Task: estimate the B2GP-PLYP-D3(BJ)//ωB97X-D3(BJ) result for the gas-phase dissociative electron attachment e⁻ + Ta(SiMe3)Cl4 → Ta(SiMe3)Cl3 + Cl⁻ (remark: not checked against measurements).
Answer: thermochemical threshold E<sub>th</sub>(0 K) 0.50 eV

Q: What does ωB97M-V//ωB97X-D3(BJ) give for the gas-phase dissociative ionization e⁻ + SiClI2 → SiClI⁺ + I + 2 e⁻ (remark: not checked against measurements)?
A: The thermochemical threshold E<sub>th</sub>(0 K) is 10.42 eV.

Q: What does ωB97M-V//ωB97X-D3(BJ) give for the gas-phase electron-impact dissociative ionization InHF + e⁻ → F⁺ + InH + 2e⁻ (remark: not checked against measurements)?
A: The thermochemical threshold E<sub>th</sub>(0 K) is 21.01 eV.

Q: What does PBE0-D3(BJ)//ωB97X-D3(BJ) give for the gas-phase electron-impact dissociative ionization GaCl<sub>2</sub>(OH<sub>2</sub>) + e⁻ → H<sub>2</sub>O⁺ + GaCl<sub>2</sub> + 2e⁻ (remark: not checked against measurements)?
A: The thermochemical threshold E<sub>th</sub>(0 K) is 12.98 eV.

Q: What does PBE0-D3(BJ)//ωB97X-D3(BJ) give for the gas-phase ion-pair formation e⁻ + WOCl3 → WOCl2⁺ + Cl⁻ + e⁻ (remark: not checked against measurements)?
A: The thermochemical threshold E<sub>th</sub>(0 K) is 8.97 eV.

Q: What does PBE0-D3(BJ)//ωB97X-D3(BJ) give for dissociative electron capture by gaseous SiF<sub>2</sub>Br to give SiFBr⁻ and atomic fluorine (remark: not checked against measurements)?
A: The thermochemical threshold E<sub>th</sub>(0 K) is 3.54 eV.

Q: What does B2GP-PLYP-D3(BJ)//ωB97X-D3(BJ) give for the gas-phase ion-pair formation e⁻ + TeMeCl → TeCl⁻ + CH3⁺ + e⁻ (remark: not checked against measurements)?
A: The thermochemical threshold E<sub>th</sub>(0 K) is 9.68 eV.

Task: estimate the PBE0-D3(BJ)//ωB97X-D3(BJ) result for the gas-phase dissociative electron attachment e⁻ + Te(tBu)2 → Te(tBu) + tBu⁻ (remark: not checked against measurements).
Answer: thermochemical threshold E<sub>th</sub>(0 K) 2.06 eV

Q: What does PBE0-D3(BJ)//ωB97X-D3(BJ) give for the gas-phase EI fragmentation RuO<sub>2</sub>F + e⁻ → [RuOF]⁺ + O + 2e⁻ (remark: not checked against measurements)?
A: The thermochemical threshold E<sub>th</sub>(0 K) is 13.77 eV.

Q: What does B2GP-PLYP-D3(BJ)//ωB97X-D3(BJ) give for the gas-phase electron-impact dissociative ionization ZrF(OH) + e⁻ → OH⁺ + ZrF + 2e⁻ (remark: not checked against measurements; a ground state's spin is unsure; spin-contaminated)?
A: The thermochemical threshold E<sub>th</sub>(0 K) is 18.47 eV.

Q: What does B2GP-PLYP-D3(BJ)//ωB97X-D3(BJ) give for the gas-phase dissociative electron attachment e⁻ + COI2 → CI2⁻ + O (remark: not checked against measurements)?
A: The thermochemical threshold E<sub>th</sub>(0 K) is 5.14 eV.

Task: estimate the ωB97M-V//ωB97X-D3(BJ) result for the gas-phase dissociative ionization e⁻ + TaCl4(OiPr) → TaCl3(OiPr) + Cl⁺ + 2 e⁻ (remark: not checked against measurements).
Answer: thermochemical threshold E<sub>th</sub>(0 K) 16.83 eV

Task: estimate the CCSD(T)//ωB97X-D3(BJ) result for dissociative electron attachment to gas-phase P(SH) giving SH⁻ and P (remark: not checked against measurements; a ground state's spin is unsure).
Answer: thermochemical threshold E<sub>th</sub>(0 K) 0.34 eV

Task: estimate the ωB97M-V//ωB97X-D3(BJ) result for the gas-phase ion-pair formation e⁻ + ZrCl3(OPh) → ZrCl2(OPh)⁺ + Cl⁻ + e⁻ (remark: not checked against measurements).
Answer: thermochemical threshold E<sub>th</sub>(0 K) 8.55 eV

Q: What does ωB97M-V//ωB97X-D3(BJ) give for the gas-phase dissociative ionization e⁻ + AsMe2Ph → AsMePh + CH3⁺ + 2 e⁻ (remark: not checked against measurements)?
A: The thermochemical threshold E<sub>th</sub>(0 K) is 12.39 eV.

Q: What does r2SCAN-D4//ωB97X-D3(BJ) give for the gas-phase ion-pair dissociation e⁻ + SOBr<sub>2</sub> → SOBr⁺ + Br⁻ + e⁻ (remark: not checked against measurements)?
A: The thermochemical threshold E<sub>th</sub>(0 K) is 7.83 eV.

Q: What does PBE0-D3(BJ)//ωB97X-D3(BJ) give for the gas-phase dissociative ionization e⁻ + TiMeCl → TiCl⁺ + CH3 + 2 e⁻ (remark: not checked against measurements)?
A: The thermochemical threshold E<sub>th</sub>(0 K) is 9.71 eV.

Task: estimate the r2SCAN-D4//ωB97X-D3(BJ) result for the gas-phase dissociative ionization e⁻ + InH2Et → InHEt + H⁺ + 2 e⁻ (remark: not checked against measurements).
Answer: thermochemical threshold E<sub>th</sub>(0 K) 16.49 eV

Task: estimate the CCSD(T)//ωB97X-D3(BJ) result for the gas-phase ion-pair dissociation e⁻ + BBrI → BI⁺ + Br⁻ + e⁻ (remark: not checked against measurements).
Answer: thermochemical threshold E<sub>th</sub>(0 K) 8.78 eV

Task: estimate the B2GP-PLYP-D3(BJ)//ωB97X-D3(BJ) result for the gas-phase ion-pair formation e⁻ + SnCl3(NH2) → SnCl2(NH2)⁺ + Cl⁻ + e⁻ (remark: not checked against measurements).
Answer: thermochemical threshold E<sub>th</sub>(0 K) 8.03 eV

Q: What does r2SCAN-D4//ωB97X-D3(BJ) give for the gas-phase dissociative electron attachment e⁻ + AlH2(SiMe3) → AlH2⁻ + SiMe3 (remark: not checked against measurements)?
A: The thermochemical threshold E<sub>th</sub>(0 K) is 1.74 eV.

Task: estimate the PBE0-D3(BJ)//ωB97X-D3(BJ) result for the gas-phase electron-impact dissociative ionization RuF(NH<sub>2</sub>) + e⁻ → NH<sub>2</sub>⁺ + RuF + 2e⁻ (remark: not checked against measurements).
Answer: thermochemical threshold E<sub>th</sub>(0 K) 14.46 eV

Q: What does ωB97M-V//ωB97X-D3(BJ) give for the gas-phase ion-pair formation e⁻ + BH(NHMe)2 → B(NHMe)2⁺ + H⁻ + e⁻ (remark: not checked against measurements)?
A: The thermochemical threshold E<sub>th</sub>(0 K) is 9.10 eV.

Task: estimate the B2GP-PLYP-D3(BJ)//ωB97X-D3(BJ) result for the gas-phase dissociative ionization e⁻ + SiF3(NEtMe) → SiF3⁺ + NEtMe + 2 e⁻ (remark: not checked against measurements).
Answer: thermochemical threshold E<sub>th</sub>(0 K) 13.59 eV